- wurtzite GaN, substitutional Fe on the Ga site paired with substitutional S on the N site (Fe_Ga–S_N), charge +1, spin 5/2, about C3v symmetry, nucleus: Ga with 4 N at 1.94 to 1.98 Å, 4.77 Å from the atom with the most spin: DD-PBE0 on HSE06 geometries quadrupole coupling eQVzz/h of ⁶⁹Ga 8.40 MHz, net spin on the atom (in its Voronoi cell) 0.005 electrons
- β-Ga₂O₃, substitutional Ti on the Ga site paired with the H interstitial (Ti_Ga–Hᵢ), charge +1, spin 1/2, on the Ga site with 6 O at a mean 2.00 Å, about C1 symmetry, nucleus: Ga with 4 O at 1.83 to 1.86 Å, 3.33 Å from the atom with the most spin: PBEsol on HSE06 geometries (remark: the sign means little, as η is near 1) quadrupole coupling eQVzz/h of ⁶⁹Ga -13.8 MHz